RbLiGe2Cl6 (space group No. 123), 3 GPa | PW91 | harmonic mean of the directional hole effective masses: 0.035 m_e
Ge3N4 (space group I-43d), +1.2% uniaxial strain along [110] | PBEsol (remark: doubtful) | harmonic mean of the directional hole effective masses: 1.502 m_e
PdBrCl (space group No. 9), +1% [100] uniaxial strain | rev-vdW-DF2 | harmonic mean of the directional hole effective masses: 1.826 m_e | strain-induced change in total energy: 0.095 meV per atom | uniaxial stress σ (positive in tension): 0.235 GPa
Ga2AlAs3 (space group Imm2), +2% biaxial strain in the (001) plane, other dimensions held | PBEsol+D3(BJ) | harmonic mean of the directional hole effective masses: 0.113 m_e | strain-induced change in total energy: 9.118 meV per atom | mean in-plane normal stress in the tension-positive convention: 3.142 GPa